When Sn2Sr4Sb3P (Cm) is calculated with r2SCAN, the energy of mixing from Sr2SnSb2 and Sr2SnP2 in the Cmc21 structure is 29.11 meV/atom.